First-principles data

crystal; symmetry; system; theory; remark; result; expt.
monoclinic GeSiN2O; No. 4; (100) in-plane biaxial strain of +3%; DFT-PBE; doubtful; orientationally averaged effective hole mass (harmonic average) 5.545 m₀; -
rhombohedral B5P3As2; No. 160; -; DFT-PBEsol; -; orientationally averaged effective hole mass (harmonic average) 0.276 m₀; -
orthorhombic YScIn2N4; No. 25; under uniaxial strain of +0.8% in the [100] direction; mBJ; doubtful; orientationally averaged effective hole mass (harmonic average) 0.763 m₀; -
rhombohedral InAlO3; No. 146; -; DFT-PBE; doubtful; orientationally averaged effective hole mass (harmonic average) 2.815 m₀; -
rhombohedral ScGa2AlO6; No. 146; under uniaxial strain of +1.2% in the [0001] direction; DFT-PBE; -; orientationally averaged effective hole mass (harmonic average) 2.188 m₀; -
rhombohedral BaSrF2Cl2; No. 166; -; DFT-PBE; doubtful; orientationally averaged effective hole mass (harmonic average) 4.667 m₀; -
orthorhombic Zr3HfO8; No. 25; under uniaxial strain of +3% in the [001] direction; DFT-PBEsol; -; "orientationally averaged effective hole mass (harmonic average) 1.231 m₀; strain energy per atom 7.943 meV atom⁻¹; tension-positive uniaxial stress 7.741 GPa"; -
delta-MgB2H8; -; (100) in-plane biaxial strain of +1%; DFT (LDA); -; orientationally averaged effective hole mass (harmonic average) 1.792 m₀; -
rhombohedral BiSc2AlO6; No. 146; at the lattice parameters of BiFe2AlO6; DFT (r2SCAN); -; orientationally averaged effective hole mass (harmonic average) 3.329 m₀; -
Ba2ZrSnO6; P4/mmm; +1% biaxial strain in the (001) plane; WC; -; orientationally averaged effective hole mass (harmonic average) 1.271 m₀; -
tetragonal WTeO6; No. 99; -; DFT (r2SCAN); doubtful; orientationally averaged effective hole mass (harmonic average) 1.398 m₀; -
monoclinic GeSnO4; No. 4; -; DFT-PBE; doubtful; orientationally averaged effective hole mass (harmonic average) 5.084 m₀; -
cubic double perovskite Ba2BiSbO6; -; +2.4% biaxial strain in (001), no Poisson relaxation; PBEsol+D3; -; "orientationally averaged effective hole mass (harmonic average) 0.692 m₀; strain energy per atom 17.87 meV atom⁻¹; average in-plane normal stress (+ tensile, − compressive) 6.983 GPa"; -
WMoSe4; -; sheet, +1% biaxial strain in its plane; DFT-PBEsol; -; "orientationally averaged effective hole mass (harmonic average) 0.513 m₀; strain energy per atom 2.484 meV atom⁻¹; mean in-plane 2D stress (positive = tensile) 1.426 N/m"; -
tetragonal Li2LuCl5; No. 87; under uniaxial strain of -1.5% in the [110] direction; DFT (LDA); doubtful; orientationally averaged effective hole mass (harmonic average) 1.108 m₀; -
monoclinic HfZrO4; No. 4; +1.6% biaxial strain in (100), no Poisson relaxation; revPBE; doubtful; orientationally averaged effective hole mass (harmonic average) 2.529 m₀; -
tetragonal AlIn2GaAs4; No. 111; -; DFT (r2SCAN); -; orientationally averaged effective hole mass (harmonic average) 0.121 m₀; -
cubic Sr3NCl3; No. 221; -; RPBE+D3; -; orientationally averaged effective hole mass (harmonic average) 0.554 m₀; -
wurtz-stannite MgCu2SiSe4; -; under uniaxial strain of -3% in the [100] direction; revTPSS; -; orientationally averaged effective hole mass (harmonic average) 0.474 m₀; -
wurtzite GaP; -; under uniaxial strain of +0.8% in the [11-20] direction; r²SCAN+D4; -; "orientationally averaged effective hole mass (harmonic average) 0.283 m₀; strain energy per atom 0.540 meV atom⁻¹; tension-positive uniaxial stress 1.179 GPa"; unstrained GaP (phase not stated): hole mass = 0.6 m_e (4 K)
WMoS4; -; isolated sheet, -1.5% in-plane biaxial strain; GLLB-SC; -; orientationally averaged effective hole mass (harmonic average) 0.515 m₀; -
KScSn2O6; Amm2; at 10 GPa; DFT (r2SCAN); -; orientationally averaged effective hole mass (harmonic average) 1.575 m₀; -
10H-ZnS; No. 186; (0001) in-plane biaxial strain of +0.8%; DFT (r2SCAN); -; "orientationally averaged effective hole mass (harmonic average) 0.441 m₀; strain energy per atom 1.130 meV atom⁻¹; average in-plane normal stress (+ tensile, − compressive) 1.321 GPa"; unstrained ZnS (phase not stated): hole mass = 0.58 m_e
Ga2AlN3; Cc; -1% biaxial strain in the (001) plane; DFT-PBE; -; "orientationally averaged effective hole mass (harmonic average) 0.480 m₀; strain energy per atom 3.177 meV atom⁻¹; average in-plane normal stress (+ tensile, − compressive) -4.478 GPa"; -
NaCl-type MgSe; -; -; DFT-PBEsol; -; orientationally averaged effective hole mass (harmonic average) 0.344 m₀; -
1T-HfS2; No. 164; [1-100], [0001] shear strain component = +3.38%; DFT (LDA); -; "orientationally averaged effective hole mass (harmonic average) 0.618 m₀; strain energy per atom 1.199 meV atom⁻¹; shear stress τ 0.511 GPa"; -
tetragonal CaGa2Se4; No. 82; -; GLLB-SC; -; orientationally averaged effective hole mass (harmonic average) 1.188 m₀; -
In8GeSiO16; P-1; at 6 GPa; DFT-PBEsol; doubtful; orientationally averaged effective hole mass (harmonic average) 4.897 m₀; -
orthorhombic SiS2; No. 72; under uniaxial strain of -2.25% in the [010] direction; PBE+D3(BJ); -; "orientationally averaged effective hole mass (harmonic average) 1.492 m₀; strain energy per atom 0.237 meV atom⁻¹; tension-positive uniaxial stress -0.125 GPa"; -
rhombohedral Zn2SeTe; No. 160; -; DFT-PBE; -; orientationally averaged effective hole mass (harmonic average) 0.175 m₀; -
mullite-type Bi2Al4O9; -; -; DFT-PBEsol; -; orientationally averaged effective hole mass (harmonic average) 1.909 m₀; -
monoclinic Ge2Si3; No. 8; -; GLLB-SC; -; orientationally averaged effective hole mass (harmonic average) 0.175 m₀; -